Simulation summary

We ran LDA on TiVO4 in #119 and found that its average DOS within approximately ±0.4 eV of the Fermi level is 0.515 states/eV per atom, its electron spin polarization in an energy window around EF is 67.82 % and its maximum local spin moment is 0.712 μ_B.